DFT results

When the (100) surface of B11 TiAu (space group P4/nmm) (6.6 Å film) is calculated with PET-OMat-S (machine-learned potential), the surface energy γ is 1.7 J/m².
We ran r2SCAN meta-GGA on a tetragonal SrRhGa(1 0 1) slab (space group P4/nmm, #129) (slab thickness = 15.0 Å) and found that its surface energy γ is 1.1 J/m².